Relaxed structures from a DFT study of randomly placed Zr atoms on Mo sites in Mo (Im-3m); 12.0 per 100 lattice sites

They can include metastable forms, forms that only their symmetry keeps from distorting, and reference structures, such as a clean host or a free molecule. Many lattices were held, and may come from another functional. Learned potentials proposed many of the starting structures, and made any amorphous part.

A periodic cell (176 Mo and 24 Zr atoms), relaxed in PBEsol with the lattice free:
200
Lattice="-3.1624 -6.3186 -12.6303 3.1585 -12.6377 6.3165 -14.2253 -1.583 4.7367" pbc="T T T"
Mo -4.754 -7.895 -11.042
Mo -6.329 -9.454 -9.451
Mo -3.208 -9.5 -9.488
Mo -6.348 -6.314 -9.453
Mo -3.243 -6.33 -9.457
Zr -1.609 -14.233 -7.91
Mo -7.835 -11.035 -7.887
Mo -4.739 -11.028 -7.874
Mo -1.6 -11.02 -7.922
Mo -14.148 -7.945 -7.899
Mo -7.874 -7.852 -7.914
Mo -4.763 -7.89 -7.91
Zr -1.615 -7.905 -7.927
Mo -11.059 -7.829 -7.913
Mo -4.767 -4.759 -7.883
Mo -6.328 -15.819 -6.287
Zr -12.664 -12.619 -6.32
Mo -9.476 -12.635 -6.293
Mo -6.345 -12.601 -6.266
Mo -15.8 -9.502 -6.342
Mo -12.637 -9.451 -6.334
Zr -9.466 -9.456 -6.323
Mo -6.319 -9.467 -6.305
Mo -3.215 -9.49 -6.291
Mo -12.619 -6.308 -6.302
Mo -9.484 -6.293 -6.321
Mo -6.349 -6.314 -6.32
Mo -3.224 -6.297 -6.287
Mo -3.183 -15.856 -6.235
Mo -3.185 -12.583 -6.245
Mo -14.244 -11.045 -4.758
Mo -14.163 -7.884 -4.751
Mo -4.79 -7.934 -4.774
Mo -7.885 -4.769 -4.771
Mo -4.776 -4.737 -4.77
Mo -7.775 -17.404 -4.698
Mo -4.697 -17.382 -4.717
Mo -1.593 -17.404 -4.701
Mo -1.641 -14.29 -4.712
Mo -14.228 -14.208 -4.724
Mo -11.078 -14.169 -4.698
Mo -7.831 -14.158 -4.715
Mo -4.746 -14.219 -4.707
Mo -7.864 -11.067 -4.704
Mo -4.753 -11.064 -4.73
Mo -11.053 -11.032 -4.672
Mo -1.66 -11.021 -4.727
Mo -11.064 -7.861 -4.736
Mo -7.885 -7.883 -4.71
Mo -1.605 -7.94 -4.735
Mo -1.598 -4.68 -4.737
Mo -6.305 -18.95 -3.152
Mo -12.616 -15.811 -3.177
Mo -12.599 -12.61 -3.192
Mo -6.331 -12.636 -3.155
Mo -12.608 -9.481 -3.205
Mo -9.47 -9.481 -3.16
Mo -6.33 -9.489 -3.152
Mo -3.197 -9.507 -3.159
Mo -15.844 -6.292 -3.18
Mo -12.604 -6.277 -3.186
Mo -9.48 -6.339 -3.163
Mo -6.361 -6.333 -3.179
Zr -3.201 -6.337 -3.156
Mo -6.32 -3.179 -3.155
Mo -3.183 -3.181 -3.176
Mo -9.448 -18.97 -3.124
Zr -9.458 -15.791 -3.138
Mo -6.294 -15.795 -3.146
Mo -3.172 -15.81 -3.124
Mo -0.041 -15.804 -3.098
Zr -0.008 -12.659 -3.148
Mo -9.464 -12.615 -3.125
Mo -3.204 -12.647 -3.132
Mo -0.074 -9.517 -3.142
Mo -4.728 -17.368 -1.58
Mo -1.646 -14.299 -1.565
Mo -4.749 -14.227 -1.592
Mo -14.233 -11.09 -1.582
Mo -11.012 -11.08 -1.598
Mo -7.889 -11.056 -1.583
Mo -4.77 -11.088 -1.594
Mo -1.669 -11.031 -1.58
Mo -4.825 -7.971 -1.591
Mo -11.007 -7.878 -1.64
Mo -7.914 -7.919 -1.599
Mo -1.565 -7.945 -1.567
Zr -14.221 -7.828 -1.588
Mo -11.092 -4.771 -1.565
Mo -7.9 -4.804 -1.587
Mo -14.244 -4.715 -1.564
Mo -4.813 -4.695 -1.588
Mo -1.545 -4.693 -1.565
Zr -1.574 -1.575 -1.568
Mo -14.261 -17.369 -1.533
Mo -7.839 -17.379 -1.539
Mo -11.008 -17.349 -1.511
Zr -14.201 -14.196 -1.543
Mo -11.049 -14.181 -1.54
Mo -7.86 -14.185 -1.547
Zr -12.645 -18.977 0.014
Mo -12.569 -15.845 0.026
Mo -9.451 -15.795 0.02
Mo -6.299 -15.787 -0.013
Mo -3.163 -15.819 0.001
Mo -0.025 -15.807 0.02
Mo -3.211 -12.658 -0.002
Mo -12.571 -12.601 -0.029
Mo -9.453 -12.645 0.005
Mo -6.34 -12.637 -0.031
Zr -0.02 -12.647 0.006
Zr -12.604 -9.476 0.004
Mo -9.438 -9.489 -0.033
Mo -6.322 -9.494 -0.012
Mo -3.197 -9.5 -0.018
Mo -0.061 -9.491 0.032
Mo -12.61 -6.258 0.019
Mo -9.489 -6.325 -0.026
Mo -6.358 -6.325 -0.041
Zr -3.192 -6.325 0.009
Mo -0.049 -6.295 0.02
Mo -9.48 -3.173 0.007
Mo -6.332 -3.165 -0.002
Mo -3.205 -3.16 0.04
Mo -0.002 -3.196 0.03
Mo -0.029 -0.05 0.034
Mo -4.756 -14.222 1.51
Mo -7.881 -11.079 1.54
Mo -4.766 -11.048 1.525
Mo -7.894 -7.968 1.492
Mo -11.028 -7.862 1.521
Mo -11.094 -4.711 1.542
Mo -7.907 -4.69 1.493
Mo -7.929 -17.395 1.566
Mo -11.046 -17.346 1.634
Mo -1.581 -14.281 1.593
Mo -11.043 -14.242 1.576
Mo -7.93 -14.198 1.553
Mo 1.618 -14.23 1.61
Mo -10.988 -11.135 1.559
Mo 1.57 -11.066 1.641
Mo -1.599 -11.012 1.582
Mo -4.753 -7.956 1.575
Mo -1.567 -7.909 1.603
Mo -14.293 -7.837 1.591
Mo -14.204 -4.752 1.56
Mo -4.733 -4.667 1.581
Mo -1.55 -4.71 1.618
Mo -7.861 -1.599 1.619
Mo -4.736 -1.56 1.594
Mo -9.443 -12.68 3.124
Mo -12.62 -12.64 3.123
Mo -6.326 -12.63 3.12
Mo -9.436 -9.484 3.108
Mo -6.313 -9.484 3.129
Mo -3.192 -9.506 3.126
Mo -0.033 -9.522 3.121
Zr -12.664 -9.447 3.129
Zr -9.489 -6.314 3.136
Zr -6.324 -6.308 3.143
Mo -0.017 -6.261 3.111
Mo -12.624 -3.175 3.139
Mo -6.315 -3.131 3.136
Mo -12.593 -15.86 3.189
Mo -9.485 -15.795 3.158
Zr -6.326 -15.811 3.154
Zr -3.163 -12.654 3.165
Mo -0.02 -12.624 3.155
Mo -12.643 -6.295 3.162
Mo -3.191 -6.287 3.163
Mo -9.475 -3.14 3.153
Mo -7.947 -11.09 4.648
Mo -11.074 -14.249 4.714
Mo -7.96 -14.244 4.729
Zr -11.057 -11.105 4.739
Mo -4.712 -11.039 4.691
Mo -7.893 -7.965 4.718
Mo -4.683 -7.884 4.746
Mo -11.14 -4.686 4.71
Mo -7.905 -4.64 4.729
Mo -4.705 -14.273 4.77
Mo -1.552 -14.235 4.788
Mo 1.577 -11.068 4.773
Mo -1.55 -11.046 4.774
Mo -11.116 -7.918 4.766
Zr -1.587 -7.886 4.759
Mo -9.474 -15.805 6.306
Mo -9.472 -12.687 6.331
Zr -6.313 -12.657 6.314
Mo -3.147 -12.656 6.337
Mo -9.465 -9.469 6.319
Zr -6.311 -9.481 6.309
Mo -12.666 -9.442 6.327
Mo -12.675 -6.311 6.31
Mo -0.038 -12.631 6.365
Mo -11.069 -14.238 7.839
Mo -11.107 -11.08 7.847
Mo -7.889 -14.288 7.898
Mo -7.961 -11.066 7.898
Zr -9.481 -12.653 9.48

A periodic cell (176 Mo and 24 Zr atoms), relaxed in PBEsol with the lattice free:
200
Lattice="-0.0017 -6.3212 -12.6416 -12.6488 -6.3233 3.1596 -6.3111 12.6233 -6.3122" pbc="T T T"
Zr -7.876 4.74 -17.396
Mo -9.459 0.015 -15.753
Mo -6.315 0.009 -15.79
Mo -12.626 3.114 -15.781
Mo -9.496 3.131 -15.781
Mo -6.3 3.122 -15.783
Mo -6.27 6.325 -15.786
Mo -12.674 -0.002 -15.73
Mo -17.387 -1.578 -14.253
Mo -7.895 4.709 -14.265
Mo -14.198 -1.576 -14.237
Mo -11.062 -1.596 -14.194
Mo -7.917 -1.548 -14.204
Mo -4.714 -1.543 -14.217
Mo -17.396 1.536 -14.173
Mo -14.195 1.524 -14.173
Mo -11.08 1.533 -14.228
Mo -7.88 1.531 -14.231
Mo -4.765 1.556 -14.206
Mo -11.087 4.714 -14.237
Zr -15.799 -3.179 -12.661
Mo -12.646 -3.158 -12.653
Mo -3.141 -3.153 -12.68
Mo -9.501 -3.147 -12.655
Mo -6.317 -3.127 -12.675
Mo -6.321 0.007 -12.658
Mo -3.198 -0.046 -12.688
Mo -12.679 -6.285 -12.615
Mo -9.474 -6.266 -12.611
Zr -6.31 -6.297 -12.629
Mo -15.782 -0.017 -12.642
Mo -12.637 -0.025 -12.629
Mo -9.474 -0.026 -12.639
Mo -15.794 3.128 -12.612
Mo -12.658 3.109 -12.648
Zr -9.492 3.128 -12.639
Mo -6.328 3.141 -12.624
Mo -9.464 6.266 -12.594
Zr -6.311 6.301 -12.627
Mo -14.251 -7.918 -11.066
Mo -14.216 -4.784 -11.063
Mo -11.113 -4.751 -11.088
Mo -7.957 -4.759 -11.107
Mo -4.662 -4.74 -11.079
Mo -1.55 -4.73 -11.09
Mo -17.365 -1.596 -11.056
Mo -14.195 -1.564 -11.057
Mo -11.091 -1.572 -11.092
Mo -7.917 -1.519 -11.133
Mo -4.715 -1.537 -11.129
Mo -17.331 1.581 -11.062
Mo -14.213 1.562 -11.055
Mo -4.762 1.578 -11.068
Mo -14.232 4.685 -11.064
Mo -11.146 -7.858 -11.03
Mo -7.862 -7.892 -10.995
Mo -4.699 -7.922 -11.035
Mo -11.091 1.526 -11.027
Mo -7.884 1.563 -11.038
Mo -11.095 4.722 -11.05
Mo -7.901 4.728 -11.014
Mo -4.73 4.709 -11.015
Mo -7.901 7.917 -11.013
Zr -6.365 -3.162 -9.556
Mo -3.101 -3.199 -9.591
Mo -12.664 -9.487 -9.473
Mo -12.65 -6.363 -9.515
Mo -6.355 -6.393 -9.486
Mo -9.506 -6.329 -9.461
Mo -3.146 -6.336 -9.49
Mo -15.869 -3.184 -9.525
Mo -12.604 -3.177 -9.534
Zr -9.496 -3.167 -9.497
Mo -15.819 0.001 -9.503
Mo -12.63 -0.007 -9.51
Mo -9.503 0 -9.489
Mo -3.179 0.034 -9.52
Mo -6.367 0.06 -9.546
Mo -15.816 3.098 -9.494
Mo -12.639 3.071 -9.539
Mo -9.437 3.118 -9.499
Mo -6.326 3.175 -9.473
Mo -12.637 6.315 -9.532
Mo -9.429 6.342 -9.494
Mo -6.3 6.309 -9.459
Mo -6.322 9.463 -9.467
Zr -9.495 -9.498 -9.445
Mo -18.904 3.123 -9.442
Mo -3.228 3.181 -9.415
Mo -14.225 -7.927 -7.934
Mo -11.087 -7.899 -7.866
Zr -14.239 -4.759 -7.893
Mo -11.085 -4.783 -7.875
Mo -7.928 -4.826 -7.865
Zr -4.712 -4.784 -7.877
Mo -1.562 -4.727 -7.931
Zr -14.238 -1.592 -7.893
Mo -11.101 -1.579 -7.894
Zr -4.679 -1.569 -7.911
Zr -1.543 -1.573 -7.903
Mo -7.946 -1.538 -7.905
Mo -14.218 1.544 -7.894
Mo -11.059 1.536 -7.891
Mo -17.365 1.582 -7.864
Mo -7.93 1.63 -7.931
Mo -4.722 1.651 -7.937
Mo -17.386 4.701 -7.89
Zr -14.236 4.676 -7.895
Zr -11.07 4.687 -7.918
Mo -7.843 4.724 -7.922
Mo -4.73 4.756 -7.888
Mo -11.005 7.907 -7.884
Mo -7.823 7.922 -7.908
Mo -7.892 -7.923 -7.848
Mo -9.538 -3.211 -6.355
Mo -9.53 0.007 -6.367
Mo -12.6 -9.508 -6.349
Mo -9.468 -6.355 -6.321
Mo -6.362 -6.397 -6.315
Mo -12.555 -6.334 -6.324
Mo -12.628 -3.172 -6.256
Mo -6.347 -3.217 -6.286
Mo -15.818 0.011 -6.278
Mo -12.622 -0.024 -6.299
Zr -6.318 0.078 -6.331
Mo -12.695 3.035 -6.28
Mo -15.864 3.108 -6.291
Mo -9.429 3.09 -6.317
Mo -6.29 3.207 -6.342
Mo -3.158 3.183 -6.299
Mo -15.842 6.28 -6.287
Mo -6.278 6.328 -6.306
Mo -12.682 6.384 -6.261
Zr -9.407 6.36 -6.303
Mo -9.472 9.476 -6.335
Mo -6.27 9.451 -6.349
Mo -3.09 -3.189 -6.224
Mo -3.129 0.075 -6.239
Mo -11.087 -4.796 -4.763
Mo -7.895 -4.844 -4.786
Mo -11.134 -1.581 -4.779
Zr -7.942 -1.564 -4.768
Mo -4.699 4.774 -4.764
Mo -4.748 7.871 -4.771
Mo -11.049 -7.919 -4.737
Mo -4.7 -4.776 -4.742
Mo -14.222 -4.716 -4.7
Mo -14.255 -1.58 -4.716
Mo -4.652 -1.579 -4.717
Mo -1.547 -1.581 -4.721
Mo -11.109 1.548 -4.739
Mo -17.362 1.563 -4.737
Mo -14.238 1.555 -4.736
Mo -7.979 1.604 -4.745
Mo -4.672 1.61 -4.747
Mo -1.583 1.571 -4.718
Mo -17.383 4.689 -4.741
Mo -14.262 4.697 -4.714
Zr -11.099 4.698 -4.692
Mo -7.873 4.753 -4.727
Mo -14.175 7.811 -4.689
Mo -11.073 7.92 -4.694
Mo -7.86 7.93 -4.708
Mo -9.521 -6.362 -3.193
Mo -12.711 -3.189 -3.165
Zr -9.511 -3.238 -3.15
Mo -12.72 0.018 -3.178
Mo -9.525 0.068 -3.17
Mo -15.8 3.126 -3.171
Mo -3.159 3.146 -3.164
Zr -6.31 3.181 -3.173
Mo -3.16 6.297 -3.165
Mo -12.628 -6.313 -3.118
Zr -6.274 -3.179 -3.109
Mo -3.127 -3.14 -3.134
Mo -15.82 -0.015 -3.146
Mo -6.274 0.035 -3.122
Mo -3.111 0.001 -3.146
Mo -12.677 3.12 -3.119
Mo -9.467 3.148 -3.122
Mo -15.795 6.269 -3.149
Mo -11.148 -4.822 -1.573
Mo -14.261 -1.6 -1.573
Mo -4.656 -1.561 -1.56
Mo -1.546 -1.564 -1.6
Zr -11.149 -1.53 -1.575
Mo -7.9 -1.501 -1.556
Mo -14.205 1.548 -1.616
Mo -11.08 1.601 -1.587
Mo -7.962 1.63 -1.592
Mo -4.669 1.607 -1.59
Mo -1.566 1.589 -1.593
Mo -7.882 -4.848 -1.533
Mo -12.644 -6.339 0.007
Mo -12.706 -3.188 0.038
Zr -9.465 -3.184 0.045
Mo -6.293 -3.134 0.043
Mo -3.163 0.044 -0.041
Mo -11.118 -4.823 1.596
Mo -12.614 -6.297 3.128

A periodic cell (176 Mo and 24 Zr atoms), relaxed in PBEsol with the lattice free:
200
Lattice="-0.0023 12.6342 6.3139 -0.0049 6.3223 -12.6381 -15.7958 0.0047 -0.0037" pbc="T T T"
Mo -6.327 6.316 -12.624
Mo -3.125 6.364 -12.59
Zr -7.956 7.829 -11.062
Mo -4.671 7.843 -11.053
Mo -11.057 7.939 -11.051
Mo -1.594 7.908 -11.068
Zr -14.259 7.946 -11.038
Mo -12.663 6.297 -9.461
Mo -9.485 6.263 -9.466
Mo -3.159 6.304 -9.471
Mo -0.051 6.305 -9.458
Mo -3.115 9.429 -9.515
Mo -12.664 9.54 -9.48
Mo -9.513 9.515 -9.479
Zr -6.312 9.468 -9.467
Mo -0.029 9.506 -9.453
Mo -6.286 6.252 -9.428
Mo -11.059 4.744 -7.897
Mo -7.892 4.715 -7.886
Mo -4.748 4.741 -7.896
Mo -14.202 4.77 -7.904
Mo -1.608 4.758 -7.921
Mo -4.708 7.85 -7.871
Mo -14.227 7.89 -7.876
Zr -11.073 7.878 -7.884
Mo -1.573 7.889 -7.926
Mo -14.255 11.01 -7.936
Mo -11.081 10.986 -7.932
Mo -1.557 11.017 -7.903
Zr -4.695 11.068 -7.862
Mo -14.213 14.21 -7.938
Mo -4.773 14.192 -7.915
Zr -1.586 14.164 -7.888
Mo -11.068 14.284 -7.93
Zr -7.883 14.253 -7.882
Mo -7.924 7.845 -7.846
Mo -7.916 11.054 -7.816
Mo -3.2 6.297 -6.372
Zr -12.639 12.579 -6.39
Mo -12.628 15.855 -6.403
Zr -15.789 3.163 -6.309
Mo -12.651 3.182 -6.27
Mo -9.456 3.185 -6.28
Mo -6.341 3.204 -6.346
Mo -3.144 3.182 -6.339
Mo -15.773 6.306 -6.346
Mo -12.649 6.299 -6.273
Mo -9.45 6.294 -6.281
Mo -6.331 6.316 -6.317
Mo -6.351 9.438 -6.275
Mo -15.762 9.477 -6.346
Mo -12.654 9.468 -6.279
Mo -9.464 9.468 -6.266
Mo -3.154 9.468 -6.329
Mo -9.464 12.578 -6.319
Mo -0.013 12.562 -6.317
Mo -15.785 15.858 -6.314
Mo -9.473 15.864 -6.323
Mo -6.323 12.617 -6.238
Mo -3.162 12.618 -6.235
Mo -6.331 15.785 -6.239
Zr -3.16 15.797 -6.242
Mo -4.79 4.735 -4.787
Mo -7.922 4.765 -4.767
Mo -4.793 7.932 -4.781
Zr -1.554 7.923 -4.778
Mo -11.045 4.735 -4.732
Mo -1.567 4.728 -4.738
Mo -14.16 4.765 -4.718
Mo -14.194 7.893 -4.731
Mo -11.057 7.877 -4.725
Mo -7.918 7.902 -4.729
Mo -14.242 11.008 -4.721
Mo -11.022 10.997 -4.716
Mo -7.892 11.037 -4.696
Mo -4.754 11.07 -4.731
Mo -1.591 11.06 -4.732
Zr -14.247 14.235 -4.721
Zr -11.024 14.226 -4.714
Mo -7.872 14.2 -4.723
Mo -4.765 14.184 -4.683
Mo -1.579 14.184 -4.683
Mo -7.906 17.343 -4.709
Mo -14.24 17.37 -4.709
Mo -11.033 17.368 -4.739
Mo -4.778 17.369 -4.673
Mo -1.57 17.415 -4.7
Mo -12.635 3.178 -3.165
Mo -9.513 3.177 -3.171
Mo -6.365 3.208 -3.165
Mo -12.631 6.311 -3.155
Mo -9.496 6.314 -3.16
Mo -6.382 6.316 -3.206
Zr -3.165 6.28 -3.171
Mo -12.624 9.431 -3.15
Mo -15.74 9.505 -3.155
Mo -9.5 9.453 -3.154
Mo -6.378 9.52 -3.18
Mo -3.155 9.562 -3.172
Mo -15.776 3.158 -3.148
Mo -3.122 3.181 -3.135
Mo -15.747 6.305 -3.134
Mo -12.676 12.527 -3.114
Mo -9.405 12.568 -3.142
Mo -6.292 12.646 -3.147
Mo -0.055 12.611 -3.12
Mo -3.17 12.669 -3.136
Mo -9.412 15.836 -3.147
Mo -6.312 15.773 -3.132
Mo -3.175 15.804 -3.128
Mo -0.04 15.82 -3.123
Mo -12.663 15.871 -3.124
Mo -7.951 4.778 -1.654
Mo -14.244 1.643 -1.624
Mo -11.065 1.632 -1.631
Mo -7.973 1.597 -1.607
Mo -4.674 1.597 -1.589
Mo -1.56 1.603 -1.573
Mo -4.742 4.736 -1.592
Mo -14.206 4.774 -1.589
Mo -11.074 4.752 -1.598
Mo -14.181 7.9 -1.601
Mo -11.062 7.896 -1.6
Mo -7.942 7.909 -1.595
Zr -4.808 7.909 -1.596
Mo -1.491 7.897 -1.581
Mo -14.216 11.032 -1.594
Mo -11.065 11.032 -1.572
Mo -7.916 11.057 -1.59
Mo -4.762 11.111 -1.626
Mo -1.545 11.1 -1.611
Mo -14.209 14.185 -1.581
Zr -11.049 14.215 -1.562
Mo -7.878 14.205 -1.592
Mo -4.743 14.238 -1.591
Mo -1.612 14.198 -1.583
Mo -1.534 4.696 -1.547
Mo -9.516 3.197 -0.064
Mo -6.353 12.627 -0.065
Mo -0.026 0.017 -0.031
Mo -12.626 3.227 -0.043
Zr -6.3 3.189 -0.037
Mo -3.138 3.154 -0.01
Mo -0.03 3.206 -0.026
Mo -15.774 6.324 -0.01
Mo -12.647 6.347 -0.024
Mo -9.509 6.335 -0.038
Mo -6.36 6.323 -0.009
Mo -3.123 6.278 0.029
Mo -15.768 9.482 -0.037
Mo -12.624 9.47 -0.025
Mo -9.491 9.486 -0.02
Mo -6.379 9.501 0.002
Zr -3.14 9.49 0.007
Mo -15.785 12.636 -0.006
Mo -12.66 12.603 0.035
Mo -9.472 12.608 0.025
Mo -3.121 12.625 -0.033
Mo -11.117 4.752 1.52
Mo -7.946 4.786 1.514
Mo -14.186 7.885 1.51
Mo -11.084 7.945 1.513
Mo -7.887 7.953 1.526
Mo -14.167 11.086 1.519
Mo -7.962 11.055 1.525
Zr -4.723 14.246 1.535
Mo -7.951 14.261 1.53
Mo -1.555 4.718 1.574
Mo -14.226 4.77 1.561
Mo -4.66 4.791 1.577
Mo -1.574 7.828 1.571
Mo -4.775 7.876 1.59
Mo -4.757 11.045 1.559
Mo -11.067 11.067 1.563
Mo -1.552 11.111 1.551
Mo -14.188 14.201 1.596
Mo -11.066 14.219 1.579
Mo -1.583 14.198 1.615
Mo -15.764 6.289 3.108
Mo -12.654 6.348 3.101
Zr -9.513 6.323 3.106
Mo -6.303 6.338 3.11
Mo -3.137 6.288 3.107
Zr -15.757 9.505 3.111
Mo -12.629 9.506 3.106
Mo -9.536 9.534 3.113
Mo -6.346 9.484 3.103
Mo -3.161 9.476 3.107
Mo -15.783 12.661 3.136
Mo -12.647 12.662 3.131
Mo -9.523 12.67 3.146
Zr -6.393 12.656 3.126
Mo -3.098 12.671 3.164
Mo -14.199 11.085 4.707
Mo -11.039 11.077 4.689
Mo -1.551 11.14 4.746
Mo -7.958 11.052 4.764
Zr -4.756 11.056 4.755
Zr -12.63 12.646 6.276
Mo -9.52 12.632 6.283
